Computed values

According to DFT (LDA), a Se dopant on a Te site (SeTe) in tetradymite (Bi2Te2S) (1 of 14 replaced) has a calculated gap between filled and empty levels of 0.057 eV.